DFT results

Compound & Space group & System & Functional & Remark & Smallest-magnitude principal value of the ¹⁷O hyperfine tensor [MHz] & Intermediate-magnitude principal value of the ¹⁷O hyperfine tensor [MHz] & ¹⁷O A-tensor eigenvalue of largest magnitude [MHz] & Core correction A$_{1c}$ to the ¹⁷O Fermi-contact hyperfine coupling [MHz] \\
\hline
rutile germanium oxide & P4$_2$/mnm & Si substitutional on Ge neighboring a Ge monovacancy (SiGe–VGe), charge -3, spin 1/2, about C1 symmetry, nucleus: O with 1 Si at 1.80 Å and 2 Ge at 1.90 to 1.96 Å, 2.32 Å from the atom with the most spin & HSE06 & - & -7.81 & -8.39 & -70.7 & 17.3 \\
wurtzite ZnO & P63mc & Ag on Zn's site next to S on O's site, charge 0, spin 1/2, about C3v symmetry, nucleus: O with 3 Zn at 1.93 to 1.95 Å and 1 Ag at 2.19 Å, 2.19 Å from the atom with the most spin, mean of 3 alike & HSE06 & - & -4.45 & -4.59 & -41.9 & 10.5 \\
hexagonal lanthanum(III) oxide & P-3m1 & Mn substitutional on La (MnLa), charge +1, spin 3/2, about Cs symmetry, nucleus: O with 1 Mn at 1.83 Å and 3 La at 2.54 to 2.61 Å, 1.83 Å from the atom with the most spin & HSE06 & this charge is never the stable one & -2.95 & -11.1 & -18.0 & 2.41 \\
rock-salt magnesium monoxide & - & Al substitutional on Mg neighboring a Sc substitutional on Mg (AlMg–ScMg), charge +1, spin 1/2, about C2v symmetry, nucleus: O with 1 Al at 1.96 Å and 5 Mg at 2.10 to 2.23 Å, 4.62 Å from the atom with the most spin, mean of 2 alike & HSE06 & - & -5.97 & -5.98 & -6.70 & -0.02 \\
alpha-Al2O3 & R-3c & Au on Al's site, charge -1, spin 1/2, about C1 symmetry, nucleus: O with 3 Al at 1.82 to 1.96 Å and 1 Au at 2.26 Å, 2.26 Å from the atom with the most spin & HSE06 & - & -36.5 & -36.6 & -90.5 & 14.3 \\
hafnium zirconate & Pc & Co substitutional on Hf (CoHf), polar orthorhombic phase, Hf and Zr in alternate (001) planes, charge -1, spin 2, about C1 symmetry, nucleus: O with 2 Zr at 2.09 to 2.22 Å, 1 Co at 2.22 Å and 1 Hf at 2.23 Å, 2.22 Å from the atom with the most spin & HSE06 & - & -5.65 & -6.20 & -16.5 & 2.59 \\
α-quartz SiO2 & P3221 & S on O's site next to a vacancy of Si, charge -1, spin 1/2, about C1 symmetry, nucleus: O with 2 Si at 1.61 to 1.80 Å, part of the defect, 2.74 Å from the atom with the most spin & HSE06 & this charge is never the stable one & 0.59 & 2.50 & 2.82 & 0.28 \\
monoclinic ZrO2 & P21/c & Si on Zr's site next to interstitial O, charge +1, spin 1/2, about C1 symmetry, nucleus: O with 3 Zr at 2.05 to 2.12 Å, 2.54 Å from the atom with the most spin & HSE06 & - & 1.04 & 1.57 & -8.19 & 2.25 \\
rutile titanium(IV) oxide & P4$_2$/mnm & Ir substitutional on Ti (IrTi), charge +3, spin 1, about D2h symmetry, nucleus: O with 3 Ti at 1.93 to 2.01 Å, 3.5 Å from the atom with the most spin, mean of 4 alike & HSE06 & the ground state is unsure & 0.18 & 0.52 & -3.15 & 1.00 \\
HfO2 & Pca21 & Sr on Hf's site next to Sr on Hf's site, charge 0, spin 1, about C1 symmetry, nucleus: O with 1 O at 2.07 Å and 4 Hf at 2.16 to 2.27 Å, 2.07 Å from the atom with the most spin & HSE06 & the electron may be partly the host's own & -11.6 & -11.7 & -95.5 & 23.7 \\
β-gallia & C2/m & Al substitutional on Ga neighboring a Li substitutional on Ga (AlGa–LiGa), charge -1, spin 1/2, on the Ga site with 4 O at a mean 1.84 Å and the Ga site with 6 O at a mean 2.00 Å, about C1 symmetry, nucleus: O with 2 Ga at 1.78 to 1.84 Å and 1 Li at 1.83 Å, 2.94 Å from the atom with the most spin & HSE06 & - & 0.29 & 0.36 & -9.54 & 2.54 \\
cubic yttrium(III) oxide & Ia-3 & Ge substitutional on Y neighboring a N substitutional on O (GeY–NO), charge +3, spin 1/2, on the Y site with 6 O at a mean 2.28 Å, about C1 symmetry, nucleus: O with 1 Ge at 1.94 Å and 3 Y at 2.34 to 2.40 Å, 2.87 Å from the atom with the most spin & HSE06 & - & -3.94 & -4.06 & -14.2 & 2.53 \\
bixbyite In2O3 & Ia-3 & Bi on In's site, charge +1, spin 1/2, on the In site with 6 O at a mean 2.19 Å, about C2 symmetry, nucleus: O with 3 In at 2.17 to 2.26 Å and 1 Bi at 2.23 Å, 2.23 Å from the atom with the most spin, mean of 2 alike & HSE06 & - & -34.3 & -34.4 & -87.2 & 14.3 \\
zircon-type ZrSiO$_4$ & - & P substitutional on Si neighboring a Zr monovacancy (PSi–VZr), charge 0, spin 1/2, about C1 symmetry, nucleus: O with 1 Si at 1.61 Å and 2 Zr at 2.15 to 2.28 Å, 2.75 Å from the atom with the most spin & HSE06 & this charge is never the stable one & 2.68 & 2.84 & -9.56 & 3.17 \\
hafnium(IV) silicate & I4$_1$/amd & Co substitutional on Hf (CoHf), charge -3, spin 1, about C2v symmetry, nucleus: O with 1 Si at 1.63 Å and 2 Hf at 2.05 to 2.38 Å, 4.57 Å from the atom with the most spin, mean of 2 alike & HSE06 & - & -1.13 & -1.16 & -1.73 & 0.04 \\